Simulation summary

When the V_{Al}-V_{O} complex in θ-aluminium oxide (charge +1, spin 1, on the Al site with 4 O at a mean 1.77 Å and the O site with 3 Al at a mean 1.83 Å, about C1 symmetry, nucleus: Al with 4 O at 1.75 to 1.79 Å, 3.41 Å from the atom with the most spin) is calculated with hybrid DFT (HSE06) (remark: the isotropic part lacks core polarization), the smallest-magnitude principal value of the ²⁷Al hyperfine tensor is -7.35 MHz, the aluminum-27 A-tensor principal value ranked second by magnitude is -7.94 MHz and the principal ²⁷Al hyperfine coupling of largest magnitude is -8.65 MHz.
We ran hybrid DFT (HSE06) on the point defect Al_{N} in wurtzite aluminum nitride (P63mc) (charge +3, spin 1/2, about C1 symmetry, nucleus: Al with 2 N at 2.00 to 2.08 Å and 4 Al at 2.31 to 2.61 Å, part of the defect and with the most spin) (remark: this charge is never the stable one; the isotropic part lacks core polarization) and found that its smallest-magnitude principal value of the ²⁷Al hyperfine tensor is 77.9 MHz, its aluminum-27 A-tensor principal value ranked second by magnitude is 83.8 MHz and its principal ²⁷Al hyperfine coupling of largest magnitude is 244 MHz.